DFT results

melilite Sr2FeSi2O7 was studied in r2SCAN+U, where its max. atomic moment equals 3.34 μB, its magnetization equals 0.00 T and its energy gain of the FM state over the most stable alternative spin configuration equals -2 meV per magnetic atom.

Cu3 Fe1 Ga2 O9 Rh2 (P-6m2) was studied in r2SCAN+U (remark: the magnetic order is undecided), where its max. atomic moment equals 3.59 μB and its magnetization equals 0.00 T.

Within r2SCAN+U, La1 Mo2 O6 (Pc) is found to have a max. atomic moment of 0.98 μB, a magnetization of 0.00 T and an energy gain of the FM state over the most stable alternative spin configuration of -40 meV per magnetic atom.

Within r2SCAN+rVV10, Mn1 Rh2 S4 (Fd-3m) is found to have a max. atomic moment of 4.00 μB, a magnetization of 0.00 T and an energy gain of the FM state over the most stable alternative spin configuration of -73.9 meV per magnetic atom.

ThCo2Si2 (I4/mmm) was studied in DFT (r2SCAN), where its max. atomic moment equals 0.82 μB, its magnetization equals 0.21 T, its absolute value of the spin polarization at EF equals 13 % and its energy gain of the FM state over the most stable alternative spin configuration equals 7 meV per magnetic atom.

Co1 Ge1 Pd1 (Cmcm) was studied in DFT (r2SCAN), where its max. atomic moment equals 1.64 μB, its magnetization equals 0.00 T, its absolute value of the spin polarization at EF equals 0.00 % and its energy gain of the FM state over the most stable alternative spin configuration equals -59.9 meV per magnetic atom.

Cl5 Mn2 N1 Sr2 (P-421m) was studied in r2SCANh, where its max. atomic moment equals 3.71 μB and its magnetization equals 0.00 T.

Within DFT (r2SCAN), Au1 Mo1 N1 (P-31m) is found to have a max. atomic moment of 1.13 μB, a magnetization of 0.00 T, an absolute value of the spin polarization at EF of 0.00 % and an energy gain of the FM state over the most stable alternative spin configuration of -122 meV per magnetic atom.

Within hybrid DFT (HSE06), Cu4 O4 V1 (Immm) is found to have a max. atomic moment of 0.81 μB, a magnetization of 0.00 T and an energy gain of the FM state over the most stable alternative spin configuration of -8 meV per magnetic atom.

Within DFT (r2SCAN), Fe2 Rh3 Si1 (P4/nmm) is found to have a max. atomic moment of 3.40 μB, a magnetization of 1.23 T, an absolute value of the spin polarization at EF of 41 % and an energy gain of the FM state over the most stable alternative spin configuration of 14 meV per magnetic atom.

Within DFT (r2SCAN), N1 Y3 (P3m1) (remark: the magnetic order is undecided) is found to have a max. atomic moment of 0.39 μB, a magnetization of 0.00 T, an absolute value of the spin polarization at EF of 0.00 % and an energy gain of the FM state over the most stable alternative spin configuration of -5.2 meV per magnetic atom.

Within DFT (r2SCAN), MgMnNi4 (F-43m) is found to have a max. atomic moment of 4.01 μB, a magnetization of 0.95 T, an absolute value of the spin polarization at EF of 56 % and an energy gain of the FM state over the most stable alternative spin configuration of 32 meV per magnetic atom.